Computed values

PBEsol run on OH-terminated α-cristobalite SiO2(101) with 4.9 single Si-OH groups per nm², band of the C-C stretch of CH bonded to two C and Hf (the higher in wavenumber of 2 such; 4 modes per cell) at the reacting site after the step O-H* + HfCp2Me2 → O-Hf(C5H5)2Me* + CH4, A_cell = 1.6 nm² (remark: the product may have lower forms) finished: average length of the stretching bonds = 1.418 Å
r2SCAN+rVV10 run on amorphous InGaZnO4 with 6.9 OH/nm², band of the In-O stretch of OH bonded to Al and In (mixed with the bend of OH bonded to Al and In; the lower in wavenumber of 2 such; one mode per cell) at the reacting site before the step O-H* + O-AlMe2* → (O)2AlMe* + CH4 (earlier: AlMe3 monomer binds at O-H and loses Me as CH4), A_cell = 1.2 nm² (remark: one small patch, and a learned potential made the glass) finished: average length of the stretching bonds = 2.182 Å
r2SCAN+rVV10 run on (0001)-oriented β-Si3N4 with 6.0 NH2 and 6.0 NH surface species per nm², band of the symmetric N-H stretch of hydrogen-bonded NH2 bonded to Hf and Si (one mode per cell) at the reacting site before the step N-H* + N-HfCl3* → (N)2HfCl2* + HCl (earlier: HfCl4 binds at N-H and loses Cl as HCl), A_cell = 1.5 nm² finished: average length of the stretching bonds = 1.021 Å, longitudinal interatomic force constant (Cartesian IFC) of the bond = 38.2 eV/Å², length of the H···Cl hydrogen bond = 2.29 Å
r2SCAN+rVV10 run on clean silicon (100) surface with p(2×2) dimer buckling, band of the N-C stretch of CH3 bonded to N (mixed with the N-C stretch of CH2 bonded to C and N; rock of CH3 bonded to N; the higher in wavenumber of 2 such; one mode per cell) at the reacting site after the step Hf(NEtMe)4 → Hf(NEtMe)3* + NEtMe*, A_cell = 1.2 nm² (remark: the product may have lower forms) finished: average length of the stretching bonds = 1.447 Å, longitudinal interatomic force constant (Cartesian IFC) of the bond = 20.7 eV/Å², portion of the band attributable to the stated motion = 41 %